At the LAK ΔSCF on r²SCAN geometries level, an O atom (neighbours Ga at 1.93 Å (which has 5 O), Zn at 1.93 Å (5 O), Zn at 1.96 Å (3 O), In at 2.54 Å (6 O); 2.88 Å from the defect) at interstitial H (charge -1; as H on metal; nearest metals Zn at 1.6 Å, Zn at 1.7 Å, In at 3.2 Å, In at 3.2 Å and Ga at 3.3 Å) in amorphous InGaZnO4 (a-InGaZnO4) (remark: not checked against measurements; a learned potential made the glass; usually not the lowest form at this charge; without the cell's charged background, about 0.2 eV higher per unit of positive charge) shows an O 1s BE shift vs. mean O BE of the defect-free film of -0.34 eV.